Calculated properties

Crystal & System & Theory & Remark & Result \\
\hline
amorphous InGaZnO$_{4}$ with a low mass density of 4.75 g cm⁻³ & O atom (bonded to 1 In and 2 Ga; 2.17 Å from the defect) at interstitial H (charge -1; as a hydroxyl; nearest metals In at 2.7 Å, In at 2.8 Å, In at 2.8 Å, Ga at 2.8 Å and Ga at 2.9 Å) & HSE06 on r2SCAN geometries & such values missed their lab check; a learned potential made the glass; it may ionize in a larger cell; metals trap two of the electrons, and in HSE06 such forms are almost never as stable as charge +1; includes a lasting rearrangement of the glass & ¹⁷O NMR quadrupolar coupling parameter C_Q 5.74 MHz \\
reaction 2 TiSi(s) + SiH2I2(g) → 3/2 TiSi2(s) + 1/2 TiI4(g) + H2(g) & - & rev-vdW-DF2 & this method missed its lab check, putting depositions too far uphill & ΔE$_{elec}$ of reaction -0.52 eV; reaction free energy ΔG(T = 200 °C, p$_{i}$ = 1 bar for each gas) -0.76 eV; reaction free energy ΔG(T = 300 °C, p$_{i}$ = 1 bar for each gas) -0.81 eV; reaction free energy ΔG(T = 400 °C, p$_{i}$ = 1 bar for each gas) -0.85 eV \\